orthorhombic SrNi5Si3 [Cmcm, #63] was studied in DFT-r2SCAN, where its bulk modulus equals 143 GPa.
cubic SrTiO3 [Pm-3m] was studied in DFT-r2SCAN, where its bulk modulus equals 190 GPa. Measurements on it find a bulk modulus of 174 GPa (cubic perovskite, adiabatic).
cubic Hf3Sb [Pm-3n, #223] was studied in DFT-r2SCAN, where its bulk modulus equals 118 GPa.
Within r²SCAN+rVV10, rhombohedral caesium germanium bromide is found to have a bulk modulus of 14 GPa.